DFT results

[PET-OMat-S (machine-learned potential)] zirconium titanium sulfide (ZrTiS₄) (space group P2₁/m, no. 11), (0 1 0) facet, 3.7 Å thick: surface energy = 0.20 J/m2
[DFT (PBE)] scandium aluminum gallium nitride (Sc₄AlGaN₆) (space group C2/m, no. 12), (0 1 0) facet, 4.6 Å thick (remark: doubtful: it includes the strain energy of another functional's geometry): surface energy = 2.83 J/m2